| compound | space group | system | method | remark | result |
|---|---|---|---|---|---|
| wurtzite GaN | - | Si_Ga-V_N associate | r²SCAN | Si_Ga–v_N(+4) may not be converged | transition level above valence band (+4/+2) -0.25 eV |
| Sr3B2S6 | C2/c, no. 15 | La_Sr center, 8f site at (0.16, 0.49, 0.59), most favorable growth conditions for the defect | r²SCAN with HSE06 band edges | further charges may be stable | formation energy with Fermi level at valence band top (charge +1) -1.15 eV; formation energy with Fermi level at valence band top (charge -1) 4.71 eV |
| ordered In0.75Al0.25Sb | I-42m, no. 121 | Sb_In center, 4d (0, 0.5, 0.25), growth limit minimizing the defect's ΔHf | r²SCAN+rVV10 with HSE06 band edges | further charges may be stable | formation energy with Fermi level at valence band top (charge +2) 0.57 eV; formation energy with Fermi level at valence band top (charge +1) 0.84 eV; formation energy with Fermi level at valence band top (charge 0) 1.50 eV |
| monoclinic ZrO2 | P21/c, no. 14 | Al_i center | HSE | further charges may be stable | transition level above valence band (+3/+1) 4.34 eV; transition level below conduction band (+3/+1) 0.92 eV |
| Zn2Sn2As3P | C2, no. 5 | As_P center, at the allowed chemical potentials that minimize its formation energy | r²SCAN+rVV10 with HSE06 band edges | - | formation energy with Fermi level in mid gap -0.01 eV |
| Sr2InTaO6 | P21/c | Pr on Sr's site | r²SCAN with HSE06 band edges | - | emission width at 300 K (hole capture at charge 0) 0.68 eV |
| Sr3Al4O9 | P-1, no. 2 | - | r²SCAN | - | energy above hull 0.0 meV/atom; cohesive energy 6.13 eV/atom; density 3.72 g/cm³ |
| Bi12SnO20 (3 1 0) surface | I23, no. 197 | terminated by Bi (out of Bi2O4) over a half layer of O, O, 2 O, a half layer of O, BiO4 (out of Bi2O4) and Bi2O, from the bulk band edges | r²SCAN | - | electron affinity 2.5 eV |
| Pb0.933Ag0.067Se | Fm-3m, no. 225 | random alloy | r²SCAN+rVV10 | - | mean nearest neighbour distances (Pb–Se) 3.05 Å; mean nearest neighbour distances (Ag–Se) 2.95 Å |
| SrGeF4 | P4/nmm | - | HSE | - | computed layer band gap 5.70 eV |
| Ca2CrSbO6 | P21/c | (10-1) surface, ending in 2 O over O | r²SCAN+U | - | moment within spheres of topmost atoms (Cr) 2.21 μB |
| Cd3O2S (0 1 0) surface | Cc, no. 9 | terminated by CdO over S, from the bulk band edges | HSE | - | ionization potential 6.7 eV |
| Al2(CN2)3 | R-3c, no. 167 | O_N center | r²SCAN with HSE06 band edges | further charges may be stable | transition level above valence band (+1/0) 2.85 eV; transition level below conduction band (+1/0) 1.32 eV; transition level above valence band (0/-1) 2.95 eV; transition level below conduction band (0/-1) 1.22 eV |
| YMg10Ag2 (0 0 1) surface | Fmmm, no. 69 | terminated by 2 Mg over 2 Mg and 2 Mg and, on the other side, terminated by 2 Mg over 2 Mg and YAg2 | r²SCAN | - | mean surface energy 0.89 J/m²; mean tensile surface stress averaged over directions 0.3 N/m |
| A15 V3Ga (1 1 0) surface | - | terminated by 2 Ga over 2 V | r²SCAN | - | work function 4.7 eV |
| Ca2Ge7O16 (1 1 0) surface | P-4b2, no. 117 | terminated by 4 O over 2 Ge | r²SCAN | - | surface energy 1.1 J/m² |
| cuspidine (Ca4Si2O7F2) | - | H_i center | HSE | - | transition level above valence band (+1/-1) 4.25 eV; transition level below conduction band (+1/-1) 2.20 eV |
| C15 ScIr2 (1 1 0) surface | - | terminated by a half layer of Ir over ScIr | r²SCAN | - | tensile surface stress averaged over directions 2.5 N/m |
| InSiS3 | P-31m, no. 162 | V_Si^{×} center, silicon chemical potential at its upper limit | r²SCAN+rVV10 | - | defect formation energy 3.0 eV |
| AgCd2InS4 | I-42m, no. 121 | V_Cd center | HSE | further charges may be stable | transition level above valence band (+2/0) 0.40 eV; transition level below conduction band (+2/0) 1.36 eV; transition level above valence band (0/-2) 0.75 eV; transition level below conduction band (0/-2) 1.01 eV |
| ErPdP | Pnma | (001) surface, ending in Pd over P | r²SCAN | - | work function 3.8 eV |
| GaVO4 | C2/m | O vacancy, site 4i at 0.14 0 1.0 | r²SCAN with HSE06 band edges | - | unpaired electrons (charge +2) 0.00; unpaired electrons (charge +1) 1 |
| FeSn(PO4)2 (1 0 -1) surface | P21/m, no. 11 | terminated by 2 O over SnO | r²SCAN+U | - | empty surface states below conduction bottom 0.82 eV; tensile surface stress averaged over directions 0.2 N/m |
| CaRu4Sn6 | I-42m | neutral Ca vacancy, Ca-rich | r²SCAN | - | defect formation energy 3.4 eV |
| NbP2S6 | P1, no. 1 | - | r²SCAN+rVV10 | - | magnetisation 0.058 T |
| A-site-ordered perovskite SrCu3Sn4O12 (1 1 0) surface | - | terminated by 2 O over O | r²SCAN | - | mean surface energy 1.51 J/m²; filled surface states above valence top 0.50 eV; empty surface states below conduction bottom 0.62 eV; mean tensile surface stress averaged over directions 1.8 N/m |
| Ba2TmNbO6 | Fm-3m, no. 225 | N_O center | r²SCAN with HSE06 band edges | further charges may be stable | zero phonon line (electron capture at charge 0) 2.76 eV; relaxation energy (electron capture at charge 0) 1.30 eV; mean phonon energy (electron capture at charge 0) 51 meV; lower bound on the Huang Rhys factor (electron capture at charge 0) 25.6; classical barrier to nonradiative capture (electron capture at charge 0) 0.41 eV; emission peak if radiative (electron capture at charge 0) 1.47 eV |
| β-Ga2O3 | C2/m | C on O's site next to Sn on Ga's site | PBE0 | C_O–Sn_Ga(+5) may not be converged | transition level above valence band (+5/+1) 2.37 eV |
| Ti5Si4 | Pnma | neutral Ti vacancy, site 8d at 0.16 0.63 0.83, Ti-rich | r²SCAN | - | defect formation energy 2.9 eV |
| LaPd3S4 | Pm-3n | (100) surface, ending in half a plane of LaPd2 over PdS4 | r²SCAN | - | work function 3.6 eV |
| La5Sb3Br | P63/mcm | (0001) surface, ending in half a plane of La2Br over La3Sb3 | r²SCAN+rVV10 | - | surface energy 0.9 J/m² |
| SrAg2Te2 (0001) surface | P-3m1, no. 164 | terminated by Ag over Te | r²SCAN+rVV10 | - | filled surface states above valence top 0.12 eV; tensile surface stress averaged over directions -0.8 N/m |